Simulation summary

Q: What does r2SCAN+D3(BJ) give for S1 Se5 Ti2 [Pm]?
A: The energy relative to the composition-weighted average of TiS$_{3}$ and TiSe$_{3}$ in their P21/m forms is 5.855 meV atom⁻¹.